HSE12s gives NbS [P6̄m2] a calculated energy band gap of 0.00 eV. mBEEF gives GaNaRb₂I₄ [P2/m] (under 2 GPa) a calculated energy band gap of 3.52 eV. HSE06 predicts that ScLuCS [R3m] (remark: doubtful) has a calculated energy band gap of 0.29 eV. r²SCAN predicts that tetragonal BiOBr has a calculated energy band gap of 2.63 eV. As measured, BiOBr (P4/nmm) has a band gap of 2.7 eV (matlockite, indirect, approximate value).